RbLaCdTe3 (Cmcm) | r2SCAN+rVV10 | m_h* (∥ a): 0.34 m_0 | m_h* (∥ b): 1.5 m_0 | m*_h,∥c: 4.0 m_0